Simulation summary

crystal; case; functional; remark; result
interstitial H in amorphous In2O3 (in cells of 150 atoms); mean over sites; DFT-r2SCAN; "a learned potential made the glass; not checked against measurements; the RPA puts such levels lower in energy"; transition level below conduction band (+1/-1, counting only the hydride at -1) -1.66 eV
bare AlN(10-10); "surface Al atom (bonded to 3 N, and to N of the adsorbate; 0.1 Å above the adsorbate-free surface's top heavy atom; one of 3 alike) beside reacted ZrCp(NMe2)3 (split into C9H17N2Zr (on Al and N) and C2H6N (on Al)), coverage 0.59 per nm²"; PBEsol ΔSCF on r²SCAN+rVV10 geometries; "its lab check passed, but had no case like this; its calibration, in a metal, may not carry over; other products may be lower"; core-level Al 2p3/2 binding energy (from the vacuum level of the adsorbate-free surface, calibrated to one measured line) 77.49 eV